Computed values

MoVSSe3 [P3m1] / PBEsol / magnetization M: 0.1 Bohr magnetons per atom
LiSc2Ga2 [P4/mbm], (100)-plane biaxial strain: -1.2% / PBE / atomic volume: 19 A^3/atom
In2PAs [I-42d], (100)-plane biaxial strain: +2.4% / PBEsol / c: 12.24 Å / density: 5.101 g/cm3 / average nearest-neighbor distance: 2.590 Å / smallest first-neighbour distance of phosphorus: 2.570 Å / d_max from P to its first coordination shell: 2.572 Å / strain along the (100) plane normal: -2.708 %
GeSi5N8 [Pm] / mBJ / calculated VBM–CBM gap: 5.5 eV
ScInGaN3 [P3m1] / SCAN / calculated VBM–CBM gap: 2.0 eV
InGaSSe [P3m1] / PBE+D3(BJ) / atomic volume: 25 A^3/atom
NaSbTe2 [P4/mmm] / PBEsol / atomic volume: 29 A^3/atom
W2IrPt [Pmm2], [010] axis strained uniaxially by +3% / TPSS / atomic volume: 15 A^3/atom
HfZrTaN3 [P21/m] / LDA (remark: doubtful: it includes the strain energy of another functional's geometry) / formation energy per atom: -1.9 eV per atom
In2NP [P3m1] / PBE / density: 5.447 g/cm3 / average nearest-neighbor distance: 2.316 Å / unit-cell parameter a: 3.889 Å / c: 12.78 Å / avg. 1NN shell distance (In site): 2.374 Å
Sc2InGaO6 [R3], -2.25% uniaxial strain along [11-20] / WC / calculated min. direct gap: 3.206 eV
TiWN2 [P-6m2] / PBEsol (remark: doubtful: the average over energy may be far from the value at the Fermi level itself, and can even change the other way) / density of states within about 0.2 eV of the Fermi energy: 0.466 states/eV per atom
WMoO6 [P21], +1.5% uniaxial strain along [100] / HSE06@PBE (remark: doubtful: the cells may differ in a second way, such as a distortion that only some of them made, so their differences needn't come from the stated change) / calculated VBM–CBM gap: 3.0 eV
MnFeNi2 [Pmmm], +1.5% biaxial strain in the (010) plane / PBEsol / unit-cell parameter a: 2.514 Å / cell length b: 3.482 Å / c: 5.023 Å / density: 8.617 g/cm3 / average nearest-neighbor distance: 2.480 Å / smallest first-neighbour distance of iron: 2.478 Å
FeC2N2Te2 [C2/m] / HSE06 / calculated VBM–CBM gap: 2.1 eV
IrCu [P4/mmm] / PET-OMat-S (machine-learned potential) / Voigt–Reuss–Hill shear modulus: 65.90 GPa / Hill Young's modulus E_H: 179.5 GPa / stiffness matrix element C11: 319.2 GPa / stiffness matrix element C12: 188.3 GPa / stiffness matrix element C13: 187.3 GPa / stiffness matrix element C33: 228.2 GPa